Computed values

formula, space group, functional, cell volume per atom [Å³ per atom]
Ti3W5, Cmmm, AM05, 15.3
rhombohedral In2B2P3Sb, R3m, GGA-PBEsol, 19.8